crystal, system, theory, remark, result
"bond-breaking step RuO3* → RuO2* + O* on carbon-precovered ruthenium (0001), 3.9 C nm⁻²", 1.02 nm² of surface per periodic cell, optB88-vdW//rev-vdW-DF2, "the same calculation in rev-vdW-DF2 missed its lab check on clean surfaces' barriers; the layer rearranges into a higher form than its reference, and a lower one may exist; an adsorbed state may be short-lived; the search may have missed a lower arrangement of the layer", activation barrier from the adsorbed reactant 0.11 eV
reaction cyclo[C(CH2CH3)(Si)CHCHCHCH]* → (EtCp)* + Si* on Si-terminated CoSi2(111), -, rev-vdW-DF2, this method missed its lab check, activation barrier from the adsorbed reactant 0.74 eV
Al(CH3)3Cl* → Al(CH3)2Cl* + CH3* on Cu(111), -, r2SCAN+rVV10//rev-vdW-DF2, the same calculation in rev-vdW-DF2 missed its lab check, activation barrier from the adsorbed reactant 0.38 eV
"surface reaction CH3OH_ads → CH3O_ads + H_ads on IrAl(110), Al/Ir termination", -, rev-vdW-DF2, this method missed its lab check, activation barrier from the adsorbed reactant 0.45 eV; energy of the transition state relative to the gas-phase reactant -0.32 eV
the reaction SiClN(CH3)2* → SiN(CH3)2* + Cl* on Si-terminated PtSi(011) (axes b < a < c), -, optB88-vdW//rev-vdW-DF2, the same calculation in rev-vdW-DF2 missed its lab check, activation barrier from the adsorbed reactant 0.74 eV
dissociation of adsorbed COH to adsorbed OH and C on the Ru/Si termination of CsCl-type RuSi(110), -, rev-vdW-DF2, this method missed its lab check; the surface itself rearranges, activation barrier from the adsorbed reactant 1.09 eV
bond cleavage in MoOCl* yielding MoO* and Cl* on the Mo/N-terminated (001) facet of β-phase Mo2N, -, optB88-vdW//rev-vdW-DF2, the same calculation in rev-vdW-DF2 missed its lab check; the saddle has no imaginary mode on a rigid slab, activation barrier from the adsorbed reactant 1.05 eV
surface reaction SiI3N(C(CH3)(NCH(CH3)2))(CH(CH3)2)(ads) → iPr-amd(ads) + SiI3(ads) on the Ni/Si termination of NiSi(111), "iPr-amd: N,N'-diisopropylacetamidinate", optB88-vdW//rev-vdW-DF2, "the same calculation in rev-vdW-DF2 missed its lab check; a lower, chelated state may have been missed; only an estimate, as no saddle converged; the top lies below the separated reactants or products", activation barrier from the adsorbed reactant -0.06 eV
CH2CH* → CH2* + CH* on Mo(321), -, optB88-vdW//rev-vdW-DF2, "the same calculation in rev-vdW-DF2 missed its lab check; the barrier may be too low, as DFT didn't follow the whole path", activation barrier from the adsorbed reactant 0.77 eV
dissociation of BN(C(CH3)(NCH3))(CH3)* into Me-amd* and B* on the Ni(111) surface, "Me-amd: N,N'-dimethylacetamidinate", RPBE//rev-vdW-DF2, -, activation barrier from the adsorbed reactant 2.06 eV
dissociation of adsorbed BBB into B2* and B* on Si-terminated NiSi2(111), -, rev-vdW-DF2, this method missed its lab check; the surface itself rearranges; the top lies below the separated reactants or products, activation barrier from the adsorbed reactant 0.78 eV
the reaction Rh(CH3)F5* → RhF5* + CH3* on Rh(111), -, r2SCAN+rVV10//rev-vdW-DF2, "the same calculation in rev-vdW-DF2 missed its lab check; the energy of spin polarization is rev-vdW-DF2's; may be too high, as its change with spin is borrowed; a much lower path may exist; the slab's lower magnetic state isn't used", activation barrier from the adsorbed reactant 1.16 eV
SiHCH3* dissociation into SiCH3* and H* on the Si-terminated C49-TiSi2(021) surface (a < c < b), -, rev-vdW-DF2, this method missed its lab check, activation barrier from the adsorbed reactant 0.24 eV
reaction Ru(cyclo[CCHCHCHCHCH])(chd)* → Ru(chd)* + cyclo[CCHCHCHCHCH]* on Al-terminated RuAl(100), "chd: 1,3-cyclohexadiene", optB88-vdW//rev-vdW-DF2, the same calculation in rev-vdW-DF2 missed its lab check; the saddle has no imaginary mode on a rigid slab, activation barrier from the adsorbed reactant 0.87 eV
the reaction SiIOH* → OH* + SiI* on Si-terminated tetragonal WSi2(112), -, RPBE//rev-vdW-DF2, -, activation barrier from the adsorbed reactant 0.43 eV
the reaction HCl* → Cl* + H* on Si-terminated tetragonal MoSi2(112), -, rev-vdW-DF2, this method missed its lab check, activation barrier from the adsorbed reactant 0.21 eV; energy of the transition state relative to the gas-phase reactant -0.06 eV